First-principles data

According to PBEsol on HSE06 geometries, an N dangling bond (backed by two Ga and one Al) (charge -1; 0.7 Å into the Al0.25Ga0.75N from the interface at the N face (000-1) of Al0.25Ga0.75N; nearest its centre are N at 0.0 Å, Si at 1.9 Å and Al at 1.9 Å) in a stack of Si<sub>3</sub>N<sub>4</sub> on polar Al<sub>0.25</sub>Ga<sub>0.75</sub>N surfaces (remark: atoms' shifts narrowly missed their lab check; one small model of the interface; the defect has rebonded away from its first site) has a defect-induced N 1s core-level binding-energy shift without final-state effects, for an individual atom 3.1 Å from the defect centre of -0.15 eV, an initial-state N 1s BE shift due to the defect for the atom with the 3rd highest of 3 distinct values 3.2 Å from its center of -0.54 eV, an initial-state ΔBE of N 1s induced by the defect, mean of 2 atoms at 3.2 Å from the defect's centre, the 2nd most positive of 3 sorts at that distance of -0.37 eV, an initial-state N 1s binding-energy shift caused by the defect (mean over 2 atoms 3.2 Å from the defect's centre, the highest in value of 3 sorts there) of -0.21 eV and a defect-induced Ga 2p core-level binding-energy shift without final-state effects, for an individual atom 3.3 Å from the defect centre of -0.25 eV.